formula, system, functional, remark, areal density of contacts between gallium in the film and cobalt in the electrode [per nm²], shortest Ga(film)–Co(electrode) distance [Å], mean contact distance d(Ga_film–Co_electrode) [Å]
short-circuited CoAl(110)/wurtzite GaN(0001)/CoAl(110) capacitor, "8 cation planes thick, CsCl-type CoAl strained to fit the film, abrupt single-domain model, at the interface that the polarization points away from", r2SCAN+rVV10, not checked against measurements, 6.8, 2.70, 2.71